First-principles data

zeta-Nb2O5, P atom occupying an O lattice site, on the 4e site with 2 Nb neighbours at a mean 1.93 Å by HSE06 (remark: this charge state isn't settled) → distance from the P atom to its nearest neighbour, O (charge +7) 1.52 Å, displacement of the P atom from the lattice site (charge +7) 2.18 Å, distance from the P atom to its nearest neighbour, O (charge +4) 1.59 Å, displacement of the P atom from the lattice site (charge +4) 2.03 Å, distance from the P atom to its nearest neighbour, Nb (charge -1) 2.31 Å, displacement of the P atom from the lattice site (charge -1) 0.71 Å
the aqueous cleavage of the Si-Si bond of Si(SiH3)2(OH)-SiH3 (a cluster model of silicon) by water, no further explicit waters, etchant at 1 mol/L, direct path with no adduct by ωB97M-V/SMD//B3LYP-D4 (remark: this method missed its lab check) → Gibbs energy barrier at 25 °C (largest rise from the reactants or any minimum reached first) 146.4 kJ/mol, log10 of the Eyring rate per bond in s⁻¹ (25 °C, in pure water) -12.8
InGaZnO4 (P2/m), interstitial H next to interstitial O, Ga and Zn ordered in rows, charge +1, on the O site with 1 Ga at 1.94 Å and 3 In at 2.21 to 2.23 Å, atom: Zn with 4 O at 1.91 to 1.99 Å, 3.6 Å from the defect by r²SCAN → Bader charge of Zn (ground state) 1.31 e, change in the Bader charge of Zn (from the perfect crystal) -0.02 e
Mo (No. 229), H interstitial, most stable site, H next to 4 Mo, H taken from H2 gas by PBEsol on rescaled r²SCAN geometries → solution energy (without zero-point energy) 0.47 eV, solution energy (with zero-point energy from r2SCAN) 0.59 eV
the reaction SiI3N(C(CH3)(NCH3))(CH3)* → Me-amd* + SiI3* on Ni-terminated δ-Ni2Si(100) (axes b < a < c), Me-amd: N,N'-dimethylacetamidinate by harmonic transition-state theory on optB88-vdW//rev-vdW-DF2 (remark: the same calculation in rev-vdW-DF2 missed its lab check on barriers; a lower, chelated state may have been missed; the path may rise further; only an estimate, as no saddle converged; further bonds break past the saddle) → log10 of the forward rate constant in s⁻¹ (200 °C) 11.3, log10 of the forward rate constant in s⁻¹ (300 °C) 11.5, log10 of the forward rate constant in s⁻¹ (400 °C) 11.7
gas-phase reaction SiCl(CH3)3 + SiF(OH)(OSiH3)2 → Si(CH3)3(OSiF(OSiH3)2) + HCl, second reactant: a molecular model of a silanol beside a fluoride; surface modeled: silica by ωB97X-D3(BJ) → activation entropy at 298 K and 1 bar (from separated reactants, singlet path) -211.2 J/(mol K), zero-point contribution to the activation enthalpy (from separated reactants, singlet path) 6.5 kJ/mol
layer of (100)-oriented o-Hf0.5Zr0.5O2 with an amorphous SiO2 underlayer, Hf atom (bonded to 7 O at 2.02 to 2.25 Å; 6.4 Å into the orthorhombic Hf0.5Zr0.5O2 from the interface) in a stack by HSE06 ΔSCF (remark: atoms' shifts narrowly missed their lab check; one small model of the interface; the alloy is an ordered stand-in; the frozen core made Hf's shifts 21% too large in test molecules) → core-level Hf 4f binding-energy shift (relative to the mean line inside the orthorhombic Hf0.5Zr0.5O2) -0.01 eV
the gas-phase reaction Bi(OEt)3 → BiH(OEt)2 + MeCHO by ωB97M(2)//PBE0-D3(BJ) (remark: not checked against measurements) → reaction enthalpy at 298 K 107.9 kJ/mol
wurtzite GaN (P63mc), interstitial Cu, charge +1, no free-carrier scattering, 1e20 defects/cm³, 300 K, relaxation-time approximation by HSE06 (partly with r²SCAN force constants) + T-matrix and Boltzmann transport (remark: the same calculation in r2SCAN missed its lab check on dopants that give free carriers; the defect's scattering is probably a little low) → phonon frequency (below which 50% of the heat is carried) 1.9 THz, phonon mean free path (below which 50% of the heat is carried) 1200 nm
β-Si3N4(0001) surface with 6.0 NH2/nm² and 6.0 NH/nm², reaction N-H* + InMe3 → N-InMe2* + CH4 (first ligand exchange), 1.50 nm² cell by HSE06-D3(BJ)//r²SCAN+rVV10 (remark: r2SCAN+rVV10 missed its lab check on barriers) → activation barrier (from the adsorbed state) 1.39 eV, transition-state energy (relative to the separated reactants) 0.24 eV, reverse barrier (from the adsorbed products) 1.32 eV
OSG network (SiCOH) of composition Si22C22O33H66 with as many CH3 groups as silicon atoms, one H2O molecule, at one cell's lowest site, centred 2.51 Å from the nearest atom of the undisturbed glass, closest contact H to O 2.07 Å, at rest by r²SCAN+rVV10 (remark: the glass is a bond-switching model) → harmonic wavenumber of the guest with the glass held still (7th highest mode) 140 cm-1, harmonic wavenumber of the guest with the glass held still (8th highest mode) 120 cm-1, harmonic wavenumber of the guest with the glass held still (9th highest mode) 70 cm-1
Cu(111)-adsorbed BH2N(C(CH3)(NCH3))(CH3) by rev-vdW-DF2 → zero-point energy change on adsorption 0.01 eV, net Bader charge on the adsorbate -0.29 e, work function change on adsorption (one adsorbate per 0.9 nm²) -1.55 eV, highest harmonic wavenumber of the adsorbate 3085 cm-1
Ce-doped tetragonal ZrO2 (P42/nmc) with 6.25% of the cation sites substituted, clamped to the polar phase's (111) plane at -1% biaxial strain, in its own lowest orientation, one quasi-random Zr30Ce2O64 cell by r²SCAN (remark: the same calculation in r2SCAN+rVV10 missed its lab check) → energy relative to the polar Pca21 film 17.5 meV per formula unit
freestanding (100)-oriented monoclinic ZrO2 (P21/c) thin film with a thickness of 6 cation layers, with 1 NH3 taken up on each face per 28 Å² cell by r²SCAN on r²SCAN+rVV10 geometries (remark: not checked against measurements; sensitive to the arrangement of H) → magnitude of the difference between its faces' vacuum levels 0.00 eV
the gas-phase reaction TaBr5 → TaBr4 + Br by ωB97M-V//PBE0-D3(BJ) (remark: not checked against measurements) → reaction enthalpy at 298 K 248.7 kJ/mol
aqueous cleavage of the Si-O bond of Si(OH)-O at a corner of the cage Si4O6, whose other corners bear H (a cluster model of SiO2) by acid hydrolysis with H3O⁺, 3 further explicit waters, etchant at 1 mol/L, associative path by r²SCAN-D4/SMD//B3LYP-D4 (remark: this method missed its lab check; the change with temperature is unreliable; probably too high, as the hydronium must stay beside the bond) → log10 of the Eyring rate per bond in s⁻¹ (80 °C, 1 mol/L of etchant) 1.4, log10 of the Eyring rate per bond in s⁻¹ (160 °C, 1 mol/L of etchant) 1.7
dissociation of adsorbed Ru(acac)3 into adsorbed Ru(CH3C(O)CHC(CH2)O)(acac)2 and adsorbed H on Ru(10-11), acac: acetylacetonate by r²SCAN+rVV10//rev-vdW-DF2 (remark: this method puts whole depositions too far uphill; close to its periodic image, so may depend on the cell's size) → reaction energy (each species adsorbed separately) -0.75 eV
amorphous SiO2 surface with an OH density of 4.1 nm⁻², reaction O-H* + Hf(NMe2)4 → O-Hf(NMe2)3* + HNMe2 (Hf(NMe2)4 = tetrakis(dimethylamido)hafnium) at a full inhibitor layer of 1,3-dimethylimidazol-2-ylidene (bound by IMe + H* → C5H9N2*; 0.7 per nm²), 1.45 nm² cell, gas at 10 Pa by transition-state theory on r²SCAN+rVV10 (remark: not checked against measurements; from a constrained structure, not a true saddle; one patch of a glass that a learned potential made; the slab has a lower form; with estimated vibrations) → log10 of the net rate per site in s⁻¹, ignoring competing reactions (150 °C) 3.7, log10 of the net rate per site in s⁻¹, ignoring competing reactions (250 °C) 2.2, log10 of the net rate per site in s⁻¹, ignoring competing reactions (350 °C) 1.0
Si, Zr on a lattice site, neutral, Zr relaxed off the site, 1e20 defects/cm³ by HSE06 (partly with r²SCAN force constants) + T-matrix and Boltzmann transport (remark: the same calculation in r2SCAN missed its lab check; from a small supercell, whose images affect the defect strongly) → mean phonon-defect scattering rate from the force-constant change alone (1 THz) 0.23 ns⁻¹, mean phonon-defect scattering rate from the force-constant change alone (1.5 THz) 1.3 ns⁻¹, mean phonon-defect scattering rate from the force-constant change alone (2 THz) 4.9 ns⁻¹, mean phonon-defect scattering rate from the force-constant change alone (3 THz) 71 ns⁻¹, mean phonon-defect scattering rate from the force-constant change alone (4 THz) 200 ns⁻¹, mean phonon-defect scattering rate from the force-constant change alone (6 THz) 130 ns⁻¹
free pair of neutral helium and ruthenium atoms, lowest electronic state found by scalar-relativistic r²SCAN → highest occupied orbital energy (2.2 Å apart) -4.26 eV, highest occupied orbital energy (2.4 Å apart) -4.24 eV, highest occupied orbital energy (2.6 Å apart) -4.24 eV, highest occupied orbital energy (2.8 Å apart) -4.25 eV, highest occupied orbital energy (3 Å apart) -4.26 eV
gaseous SiMeF2, name: difluoro(methyl)silicon by PBE0-D3(BJ)//ωB97X-D3(BJ) (remark: not checked against measurements) → vertical ionization energy 9.03 eV, adiabatic ionization energy 7.74 eV, vertical electron affinity 0.84 eV, anion vertical detachment energy 2.06 eV
hydroxylated α-Al2O3(0001) surface with 15.3 bridging OH groups per nm², C atom (bonded to 3 H and Al; one of 2 alike) of intact adsorbed AlHMe2, coverage 0.73 per nm² by PBEsol ΔSCF on r²SCAN+rVV10 geometries (remark: not checked against measurements) → core-level C 1s binding-energy shift (relative to C bonded to 3 H and Al in gaseous AlHMe2) -2.04 eV
amorphous HfO2 with 6.7 OH per nm², H2O adsorbed on a full inhibitor layer of trichloro(propyl)silane (bound by Si(nPr)Cl3 + H* → SiC3H7Cl2* + HCl; 2.5 per nm²), 1.19 nm² cell, gas at 10 Pa by transition-state theory on optB88-vdW//r²SCAN+rVV10 (remark: r2SCAN+rVV10 missed its lab check on layers' densities and losses; one patch of a glass that a learned potential made) → log10 of the equilibrium fractional coverage by the intact molecule, ignoring reactions (250 °C) -5.4
the gas-phase dissociation IrOBr⁻ → IrBr + O⁻ by ωB97M-V//ωB97X-D3(BJ) (remark: not checked against measurements; unsure, as CCSD(T) disagrees; a ground state's spin is unsure) → dissociation energy at 0 K 6.07 eV